First-principles data

At the r2SCAN+U level, γ-cobalt orthosilicate shows a magnetic moment of 0.86 μB/atom. At the r2SCAN level, rhenium phosphide (Re2P) (Pnma, No. 62) shows a magnetic moment of 0.00 μB/atom. At the r2SCAN level, GdPtIn2 intermetallic (Cmcm, No. 63) shows a magnetic moment of 1.82 μB/atom. At the r2SCAN level, Li2MgTl intermetallic (Fm-3m, No. 225) shows a magnetic moment of 0.00 μB/atom. At the r2SCAN level, NaAsS2 (P2_1/c, No. 14) shows a magnetic moment of 0.00 μB/atom. At the r2SCAN level, Sc2RuSi2 (C2/m) shows a magnetic moment of 0.00 μB/atom. According to PBE, Rb2PtBr2Cl4 (I4/mmm, No. 139) has a magnetic moment of 0.00 μB/atom. According to r2SCAN+U, sodium magnesium chromium oxide (NaMg3CrO5) (C2/m, No. 12) has a magnetic moment of 0.00 μB/atom.